Calculations on an O atom (bonded to 2 In and 1 Ga at 1.84 to 2.13 Å) in underdense amorphous InGaZnO₄ of density 4.75 g/cm³ (pristine structure from quench run 3) with HSE06 on r2SCAN geometries (remark: such values missed their lab check; a learned potential made the glass) yield a ¹⁷O quadrupolar coupling constant C_Q of 5.33 MHz.